First-principles data

## MnPdTeO6 (P-31c)
HSE06 hybrid DFT results
calculated E_g: 2.68 eV

## Be2SnSiAs4 (Pc)
HSE06 hybrid DFT results
calculated E_g: 1.45 eV

## Al5AsP4 (Cmc21), (110) surface
r2SCAN meta-GGA results
surface formation energy: 0.91 J m-2

## WMoS4 (tungsten molybdenum sulfide) (Pmn2_1)
r2SCAN meta-GGA results
heat of formation: -0.94 eV per atom

## NaAl2O2N (P63/mmc), face: (0 0 1)
a learned potential, on slabs that it relaxed and DFT didn't results
⟨γ⟩_Wulff (MLIP-relaxed slabs, not DFT-relaxed): 1.57 J m-2
area fraction of the dominant facet family in the Wulff shape (MLIP-relaxed slabs, no DFT relaxation): 41 %
Wulff shape flatness (MLIP-relaxed slabs, no DFT relaxation): 1
elongation of the Wulff construction from slabs optimized with a machine learning interatomic potential but not with DFT: 1.09
Wulff shape sphericity (MLIP-relaxed slabs, no DFT relaxation): 0.91
{001} contribution to the surface area of the equilibrium crystal shape (ECS), from slabs optimized with an ML potential rather than DFT: 25 %

## CaEr3Ir7Si7 (calcium erbium iridium silicide) (P4/nmm)
r2SCAN meta-GGA results
mean surface energy of the equilibrium morphology: 1.01 J m-2
surface area fraction of the dominant form on the equilibrium crystal shape: 68 %
flatness of the minimum-surface-energy crystal shape: 3.97
elongation of the equilibrium crystal habit: 1
Wulff crystal sphericity: 0.67
5 nm particle formation energy: -0.938 eV per atom

## ScSiTe3 (R-3), H at an interstitial site
r2SCAN+rVV10, against HSE06's band edges results
remark: relaxed again to a volume 8% larger than its try's
donor ionisation energy (E_C − E_D): 0.61 eV
energy of the defect's acceptor level (E_VBM = 0): 0.71 eV
ionization energy of the deepest defect level, measured from the nearer band edge: 0.61 eV
E_f(H_i⁺, E_F = E_VBM): 0.97 eV

## Lu14Si14O47 (Cm)
r2SCAN meta-GGA results
atomic volume: 12.8 Å3/atom

## Al2OTe2 (P-3m1)
r2SCAN+rVV10 results
B_0: 26 GPa

## Zn3Ga4Al3Ge3N13 (C2221)
r2SCAN meta-GGA results
B_0: 196 GPa

## SnGe6 (tin germanide) (R-3), (3-1-21) slab
r2SCAN+rVV10 results
work function: 4.58 eV

## Re2Se3S (P-1)
r2SCAN+rVV10 results
atomic volume: 20.4 Å3/atom

## MgCu3 (Pm-3m), (111) surface
r2SCAN meta-GGA results
surface formation energy: 1.23 J m-2

## MoFeP (molybdenum iron phosphide) (P4/nmm), (111) slab
RPBE results
remark: on (111), next to Fe and Mo
dissociation barrier of adsorbed N2 (RPBE): 1.23 eV
dissociative adsorption barrier of gas-phase N2 (RPBE): 0.80 eV
DFT-RPBE energy of side-by-side N2 dissociation products: 0.07 eV
RPBE energy of the N2 dissociation transition state relative to the gas-phase molecule and clean surface: 0.80 eV

## GaVO4 (gallium vanadium oxide) (C2/m)
r2SCAN meta-GGA results
atomic volume: 11.4 Å3/atom

## Pb2YSbO6 (C2/c)
G0W0 from r2SCAN (with r2SCAN's spin-orbit coupling added) results
calculated min. direct gap (G0W0, incl. SOC): 4.12 eV
lowest direct bandgap relative to the fundamental bandgap (one-shot GW with spin-orbit interaction): 0.01 eV

## Ta-Pt-Zn compound Ta4PtZn2 (P6_222), (10-12) slab
r2SCAN meta-GGA results
surface formation energy: 2.50 J m-2

## GeSiTe (Cmcm)
r2SCAN+D4 results
ρ_calc: 4.69 g cm⁻³
E_hull (compound itself excluded from the hull): 54 meV atom⁻¹

## SrO2·8H2O (P2/c)
derived from HSE06, and from the study of self-trapping (r2SCAN+rVV10, with the carrier's self-interaction removed) results
calculated bandgap minus the depth of the self-trapped hole (STH) level: 2.06 eV

## (NH4)2Cd(NH3)2(C2O4)Cl2 (P-1)
HSE06 hybrid DFT results
calculated E_g: 4.94 eV

## Zr5Cd4PbB8 (zirconium cadmium lead boride) (R3m)
r2SCAN meta-GGA results
ρ_calc: 7.68 g cm⁻³
E_hull (compound itself excluded from the hull): 34 meV atom⁻¹
atomisation energy per atom: 5.45 eV per atom
DOS at E_F: 0.19 per eV per atom

## Ba3Ga2N4 (barium gallium nitride) (Pnna)
r2SCAN+rVV10 results
heat of formation: -0.79 eV per atom

## Pd12Cu3Sb4 (palladium copper antimonide) (P6_3/m)
r2SCAN meta-GGA results
heat of formation: -0.32 eV per atom

## Pb3O2(OH)2 (R3c)
vdW-DF-cx results
net magnetization: 0.00 μB per atom